DFT results

Q: What does PBEsol's bands and phonons, by Fröhlich's formula give for ThH₂Br₂ (R3̄m)?
A: The Fröhlich coupling α of the more strongly coupled carrier is 2.4.

Task: estimate the PBEsol's bands and phonons, by Fröhlich's formula result for KN₃ (potassium azide) (P4/mmm).
Answer: Fröhlich coupling α of the more strongly coupled carrier 9.3